DFT results

According to HISS+SOC, BaLaF₅ [C2/c] has a mean atomic volume of 16.6 Å³ per atom.
According to mBJ, RbK₂InCl₄ [P2/m] (remark: doubtful) has a harmonic average of the effective mass of holes over crystal directions of 4.591 mₑ.